## amorphous mixed oxide of indium, gallium and zinc in the atomic proportions 2:1:1, O atom (bonded to 2 In and 1 Ga; 2.74 Å from the defect) at an O vacancy holding one H (charge -1; as H on metal; the missing O was bonded to 1 Ga and 2 Zn; nearest metals Zn at 1.6 Å, Ga at 1.6 Å, Zn at 2.2 Å, Zn at 2.6 Å and In at 3.3 Å)
LAK on r2SCAN geometries results
remark: such values missed their lab check; a learned potential made the glass; the structure isn't a minimum in HSE06; it may ionize in a larger cell; metals trap two of the electrons, and in HSE06 such forms are almost never as stable as charge +1
¹⁷O quadrupole coupling constant (C_Q): 5.76 MHz

## the reaction CH3CNC* → CH2CNC* + H* on Ru(10-15)
harmonic transition-state theory on r2SCAN+rVV10//rev-vdW-DF2 results
remark: the same calculation in rev-vdW-DF2 missed its lab check on barriers
log₁₀ of the forward rate constant kf (s⁻¹) at 200 °C: 8.5
log₁₀ of the forward rate constant kf (s⁻¹) at 300 °C: 9.2
log₁₀ of the forward rate constant kf (s⁻¹) at 400 °C: 9.6
log10 of the reverse rate constant in s⁻¹ at 300 °C, per site at unit coverages: 7.3

## gas-phase dissociation SiH2(NEt2)⁻ → SiH2 + NEt2⁻
ωB97M-V//ωB97X-D3(BJ) results
remark: not checked against measurements
dissociation energy D_0: 3.32 eV

## reaction acac* + HI* → Hacac* + I* on Ni(111), Hacac: acetylacetone (enol), acac: acetylacetonate
optB88-vdW//rev-vdW-DF2 results
remark: the same calculation in rev-vdW-DF2 missed its lab check
transition-state energy relative to the separately adsorbed reactants: 0.05 eV

## Cl2 adsorbed on 4H-SiC(0001), with one OH on each top Si atom, coverage 1.02 per nm², intact
r2SCAN+rVV10 results
remark: not checked against measurements; an idealized termination
adsorption energy (negative if bound): -0.27 eV

## the gas-phase dissociative ionization e⁻ + TeH(SiH3) → Te(SiH3) + H⁺ + 2 e⁻
r2SCAN-D4//ωB97X-D3(BJ) results
remark: not checked against measurements
0 K thermochemical limit for the reaction: 16.28 eV

## perovskite phase of NaNbO₃, monodomain R3c crystal, stress-free lattice, a ≤ b ≤ c in the pseudocubic frame, fixed-strain values at 0 K
DFT-PBEsol results
remark: the same calculation in r2SCAN+rVV10 missed its lab check; functionals give different space groups; the cell is polar, so this may be a frozen ferroelectric's response
effective dielectric constant along the a axis over a ±1 MV/cm field range: 55.1
change in a-axis polarization from 0 to 1 MV/cm for the field polarity with the smaller response: 3.83 μC cm⁻²
a-axis stored energy density U at 1 MV/cm for the stiffer polarity: 1.78 J/cm³
field-induced polarization along a at 1 MV/cm (softer sense): 5.74 μC cm⁻²
a-axis stored energy density U at 1 MV/cm for the softer polarity: 3.12 J/cm³

## CH₃NC(CH₃)(O)NCH₃ on Ir(111)
r2SCAN+rVV10//rev-vdW-DF2 results
remark: the same calculation in rev-vdW-DF2 missed its lab check
formation energy (gas-phase reference states: CH₄, NH₃, H₂O, H₂): 4.38 eV

## amorphous mixed oxide of indium, gallium and zinc in the atomic proportions 2:1:3, O atom (bonded to 3 In and 1 Zn; 3.89 Å from the defect) at an O vacancy holding two H (charge 0; as two H on metals; the missing O was bonded to 1 In and 2 Zn; nearest metals Zn at 2.2 Å, In at 2.2 Å, Zn at 2.4 Å, In at 2.9 Å and Zn at 3.2 Å)
HSE06 on r2SCAN geometries results
remark: such values missed their lab check; a learned potential made the glass; the sign means little, as η is near 1
¹⁷O quadrupole coupling constant (C_Q): 2.57 MHz

## adsorbed SiH₂I₂ on Si–Ti-terminated C54-TiSi₂(131) (lattice constants ordered a < b < c)
r2SCAN+rVV10//rev-vdW-DF2 results
remark: the same calculation in rev-vdW-DF2 missed its lab check on binding energies; an adsorbate has partly split; some starts fell apart, so it may be short-lived
harmonic Gibbs free energy of adsorption at 10 Pa and 200 °C: -0.94 eV
harmonic Gibbs free energy of adsorption at 10 Pa and 300 °C: -0.68 eV
harmonic Gibbs free energy of adsorption at 10 Pa and 400 °C: -0.41 eV

## gas-phase reaction Ir(MeCp)(chd) + HF → IrF(chd) + MeCpH, chd: 1,3-cyclohexadiene
CCSD(T)//PBE0-D3(BJ) results
remark: not checked against measurements
reaction enthalpy change, ΔH_rxn (298 K): 186.0 kJ/mol

## amorphous InGaZnO4 (cooled at 3 K/ps), O atom (neighbours Ga at 1.90 Å (which has 3 O), Zn at 1.97 Å (4 O), In at 2.14 Å (5 O); 1.94 Å from the defect) at an O vacancy holding one H (charge -1; as H on metal; the missing O was bonded to 3 Ga; nearest metals Ga at 1.9 Å, Ga at 2.4 Å, Ga at 2.5 Å, Ga at 2.7 Å and Zn at 3.4 Å)
DFT-r2SCAN results
remark: such values missed their lab check; a learned potential made the glass; it may ionize in a larger cell; metals trap two of the electrons, and in HSE06 such forms are almost never as stable as charge +1; the sign means little, as η is near 1
¹⁷O quadrupole coupling constant (C_Q): 4.35 MHz
asymmetry parameter of the nuclear quadrupole interaction: 0.99

## amorphous SiO₂ with 4.1×10¹⁴ OH/cm², reaction [C7H18NO2Si]* + Ru(tmm)(CO)3 → [C7H18NO2Si]Ru(tmm)(CO)2* + CO (Ru(tmm)(CO)3 = tricarbonyl(trimethylenemethane)ruthenium) at a full inhibitor layer of (3-aminopropyl)triethoxysilane (bound by APTES + H* → SiC7H18NO2* + C2H6O; 1.4 per nm²), 1.45 nm² surface unit cell
r2SCAN+rVV10 results
remark: not checked against measurements; one patch of a glass that a learned potential made; other bonds change too; the slab has a lower form
reaction energy from the separated reactants to the adsorbed products: 0.29 eV
ΔEr for non-interacting reactants going to non-interacting products: 0.30 eV

## the gas-phase reaction TiBr4 + NH3 → TiBr3(NH2) + HBr
ωB97M(2)//PBE0-D3(BJ) results
remark: not checked against measurements
reaction enthalpy change, ΔH_rxn (298 K): 73.6 kJ/mol

## amorphous HfO₂ with 6.7×10¹⁴ OH/cm², reaction O-H* + SiMe(NMe2)3 → O-SiMe(NMe2)2* + HNMe2 (SiMe(NMe2)3 = tris(dimethylamino)(methyl)silane), A = 1.19 nm², P = 10 Pa
transition-state theory on r2SCAN+rVV10 results
remark: this method missed its lab check on sticking probabilities; one patch of a glass that a learned potential made
log10 of the net rate per site in s⁻¹ at 150 °C, ignoring competing reactions: -4.0
log10 of the net rate per site in s⁻¹ at 250 °C, ignoring competing reactions: -4.1
log10 of the net rate per site in s⁻¹ at 350 °C, ignoring competing reactions: -4.1
log10 of the net rate per site in s⁻¹ at 450 °C, ignoring competing reactions: -4.1

## VSi₂ (vanadium disilicide) (#180), V randomly substituted for Si, 3.2 defects per 100 lattice sites, i.e. 5% of the Si sublattice
LDA on PBEsol geometries results
N(EF): 0.59 states/(eV atom)

## monoclinic (P21/c) ZrO2 with Sr on 6.25% of the cation sites and compensating vacancies on 3.12% of the O sites, clamped to the polar phase's (001) plane at -2% biaxial strain, in its own lowest orientation, one quasi-random Zr30Sr2O62 cell
r2SCAN+rVV10 results
average Born effective charge of Sr: 2.69 e
average Born effective charge of Zr: 5.25 e
average Born effective charge of O: -2.63 e

## zinc-blende GeSi (F-43m), interstitial Ta
DFT-r2SCAN results
net atomic charge of Ta from Bader analysis, defect charge state 0: 0.70 e
net atomic charge of Ta from Bader analysis, defect charge state -1: 0.62 e

## CH₃C(O)₂CHC(CH₃)O(a) → CH₃C(O)₂CHC(CH₂)O(a) + H(a) on the Mo(110) facet
optB88-vdW//rev-vdW-DF2 results
remark: not checked against measurements
reaction energy for separately adsorbed reactants and products: -0.46 eV

## Si(111), with one F on each top Si atom, etch step (*Si)3Si• + CH3Cl(g) → (*Si)3SiCl + CH3(g) (the dangling bond taking Cl from CH3Cl), 1.15 nm² cell
transition-state theory on RPBE//r2SCAN+rVV10 results
remark: r2SCAN+rVV10 missed its lab check on barriers; semilocal DFT tends to lower or remove radicals' barriers
base-10 logarithm of the forward rate per unoccupied site in s⁻¹, from the gas at 1 Torr, 25 °C: -2.2
base-10 logarithm of the forward rate per unoccupied site in s⁻¹, from the gas at 1 Torr, 250 °C: 0.1
base-10 logarithm of the forward rate per unoccupied site in s⁻¹, from the gas at 1 Torr, 600 °C: 1.6

## polar orthorhombic (Pca21) ZrO₂ with Ce on 18.8% of the cation sites, stress-free, single Zr₂₆Ce₆O₆₄ special quasirandom structure, collective polarization reversal through the nonpolar tetragonal intermediate
r2SCAN+rVV10 results
remark: not checked against measurements
polarization reversal barrier: 9.5 meV per formula unit
reaction energy of polarization switching, E_final − E_initial, without dopant rearrangement: 1.2 meV per formula unit
spontaneous polarisation along c, taken as half the switched charge: 42.4 μC cm⁻²

## S_Nb defect 0.7 Å beneath the Si-terminated (101̄2) surface of NbSi₂, S does not stay on-site when relaxed
RPBE on rescaled rev-vdW-DF2 geometries results
remark: the same calculation in rev-vdW-DF2 missed its lab check on pure metals
energy to replace one niobium atom with sulfur, using gaseous H₂S minus H₂ as the source and solid niobium as the sink: 1.34 eV
solute segregation energy (zero at the corresponding site 4.1 Å deep, negative where this site is more stable): -3.09 eV

## the gas-phase reaction Hf(tBu)4 → HfH(tBu)3 + Me2C=CH2
transition-state theory on r2SCAN-D4//PBE0-D3(BJ) results
remark: not checked against measurements
log10[k∞(200 °C)/s⁻¹]: -3.5
log10[k∞(300 °C)/s⁻¹]: -0.5
log10[k∞(400 °C)/s⁻¹]: 1.6

## the reaction TaI2* + H* → TaI* + HI* on Al-terminated Al3Ta(110)
rev-vdW-DF2 results
remark: this method puts whole depositions too far uphill
reaction energy for separately adsorbed reactants and products: 1.90 eV